We ran PBEsol on HSE06 geometries on a sulfur-on-oxygen substitution (S$_{O}$) in monoclinic ZrO$_2$ (charge -1, spin 1/2, on the O site with 3 Zr at a mean 2.09 Å, about C1 symmetry, nucleus: O with 4 Zr at 2.15 to 2.28 Å, 3.82 Å from the atom with the most spin) and found that its isotropic hyperfine parameter a for ¹⁷O is 0.14 MHz, its uniaxial hyperfine constant b of the oxygen-17 nucleus (A∥ = a + 2b) is -2.24 MHz, its quadrupolar coupling constant χ of oxygen-17 is -0.43 MHz and its site spin magnetisation (Voronoi-cell integration) is 0.021 electrons.